Computed values

AlB3N2As2 in Pmm2, at 6 GPa
functional: DFT-LDA
remark: doubtful: the gap is so narrow that the bands may be inverted
hole mass (harmonic mean over directions): 0.341 m_e

SiSSe in P3m1, no. 156, cell parameters taken from GeSSe
functional: PET-OMat-S+D3(BJ) (machine-learned potential)
lowest optical phonon at the zone centre (negative if imaginary): 166.4 cm⁻¹